Within DFT (PBEsol), adsorbed O* on the (111) facet of Co (#225) (unreconstructed, with the B step (close-packed, with a triangular microfacet), on the vicinal (332) surface with terraces 11.3 Å wide, one O per 7.3 Å of step, with O in the terrace's middle, in an hcp hollow, bonded to 3 Co of the terrace) is found to have a z − z(unrelaxed terrace) of 1.12 Å and a minimum O-Co distance of 1.82 Å.

Within DFT (PBEsol), the Co impurity on the (111) surface of Ir (#225) (unreconstructed, with the B step (close-packed, with a triangular microfacet), on the vicinal (332) surface with terraces 12.5 Å wide, one Co per 8.1 Å of step, with Co as an adatom on the terrace, in an hcp hollow) is found to have a z − z(unrelaxed terrace) of 1.64 Å and a minimum Co-Ir distance of 2.35 Å.

Within DFT (PBEsol), the Zn impurity on the (100) surface of Cu (#225) (unreconstructed, with the step along [011], on the vicinal (9 -1 1) surface with terraces 11.4 Å wide, one Zn per 7.6 Å of step, with Zn in place of a top-layer Cu atom in the terrace's middle) is found to have a z − z(unrelaxed terrace) of 0.06 Å and a minimum Zn-Cu distance of 2.52 Å.

Within DFT (PBEsol), adsorbed N* on the (111) facet of Al (#225) (unreconstructed, with the B step (close-packed, with a triangular microfacet), on the vicinal (332) surface with terraces 13.1 Å wide, one N per 8.5 Å of step, with N in the terrace's middle, in an hcp hollow, bonded to 3 Al of the terrace) is found to have a z − z(unrelaxed terrace) of 0.59 Å and a minimum N-Al distance of 1.84 Å.